Simulation summary

crystal	space group	system	method	remark	result
CoSi4	P3_121	-	DFT-PBEsol	-	DOS within ~0.4 eV of EF 0.239 states/eV per atom
Ti3Cu6Al	Amm2	-	DFT (LDA)	-	DOS within ~0.4 eV of EF 0.696 states/eV per atom; spin polarization near the Fermi level 0.82 %; maximum site-projected spin moment 0.198 μ_B
CaMgPd2Ga2	P-3m1	-	r2SCAN+SOC	doubtful	DOS within ~0.4 eV of EF 0.416 states/eV per atom
La2Pt2Ge3	P2_1/m	potassium incorporated on the lanthanum sublattice (9-fold site), substituted fraction x = 1/8	DFT-PBEsol	-	DOS within ~0.4 eV of EF 0.406 states/eV per atom
CaPtGe	P31m	neutral platinum vacancy (next to 3 Ca and 6 Ge), 27-atom supercell	DFT-PBEsol	-	DOS within ~0.4 eV of EF 0.530 states/eV per atom
In3Sn	P4/mmm	Ga substituting for Sn, 1 in 8	DFT-HSE06	doubtful	DOS within ~0.4 eV of EF 0.418 states/eV per atom
PtPd	P-6m2	neutral platinum vacancy, 36-atom supercell	DFT-PBEsol	-	DOS within ~0.4 eV of EF 1.696 states/eV per atom
Ti4Ni2P3	Amm2	tantalum incorporated on the titanium sublattice (site 1 of 3), substituted fraction x = 1/16	DFT-r2SCAN	-	DOS within ~0.4 eV of EF 0.531 states/eV per atom
FeRh2S4	I41/amd	Cr substituting for Fe, 1 in 4	SCAN+rVV10	-	DOS within ~0.4 eV of EF 0.473 states/eV per atom; spin polarization near the Fermi level -3.43 %; cell spin magnetic moment 12.3 μ_B; maximum site-projected spin moment 3.003 μ_B
CsRbHgF6	P3m1	-	optB86b-vdW	doubtful: the average over energy may be far from the value at the Fermi level itself, and can even change the other way	DOS within ~0.4 eV of EF 0.602 states/eV per atom
Ta9ZnPd26	I4/mmm	-	rev-vdW-DF2	-	DOS within ~0.4 eV of EF 0.412 states/eV per atom
Ca2AgZn4Ge3	P-4m2	neutral germanium vacancy (4-fold site), 30-atom supercell	HSEsol	doubtful: the cell's symmetry or starting geometry may have kept it from a lower structure	DOS within ~0.4 eV of EF 0.296 states/eV per atom
cubic Laves phase YbCo2	-	neutral ytterbium vacancy, 24-atom supercell	DFT-r2SCAN	4f moments left out	DOS within ~0.4 eV of EF 0.857 states/eV per atom; spin polarization near the Fermi level -70.30 %; cell spin magnetic moment 23.38 μ_B; maximum site-projected spin moment 1.778 μ_B
W4Ir3RhNi16	P-43m	-	DFT-PBEsol	-	DOS within ~0.4 eV of EF 1.039 states/eV per atom; energy relative to the composition-weighted average of WRhNi4 and WIrNi4 in their F-43m forms 0.334 meV/atom
Ti4GaSn	P-6m2	aluminum incorporated on the gallium sublattice, substituted fraction x = 1/6	HISS	-	DOS within ~0.4 eV of EF 0.450 states/eV per atom
Zr2IrP	P-1	-	HSE12s	-	DOS within ~0.4 eV of EF 0.525 states/eV per atom
ZrPt3Se5Te3	P3m1	-	TM	-	DOS within ~0.4 eV of EF 0.339 states/eV per atom
Ag4Sn3Se8	R-3m	neutral selenium vacancy (4-fold site), 30-atom supercell	BEEF-vdW	-	DOS within ~0.4 eV of EF 0.403 states/eV per atom
MgLa3Ag4	P4/mmm	-	DFT-r2SCAN	-	DOS within ~0.4 eV of EF 0.846 states/eV per atom
ZrIn3	I4/mmm	neutral zirconium vacancy, 36-atom supercell	DFT-HSE06	-	DOS within ~0.4 eV of EF 0.324 states/eV per atom
gersdorffite (nickel arsenic sulfide)	P2_13	neutral sulfur antisite on the nickel site, 24-atom supercell	DFT (LDA)	-	DOS within ~0.4 eV of EF 0.479 states/eV per atom
lanthanum titanium trioxide (LaTiO3)	R-3c	nitrogen incorporated on the oxygen sublattice, substituted fraction x = 1/18	DFT-PBEsol	-	DOS within ~0.4 eV of EF 0.424 states/eV per atom
Y6GaAs2Se3	C2/m	-	DFT-PBEsol	doubtful: it relaxed to a cell whose proportions differ from the given one's by over 8%	DOS within ~0.4 eV of EF 0.317 states/eV per atom
Ti2Ag	I4/mmm	sodium incorporated on the silver sublattice, with 20% sodium	HISS	-	DOS within ~0.4 eV of EF 0.461 states/eV per atom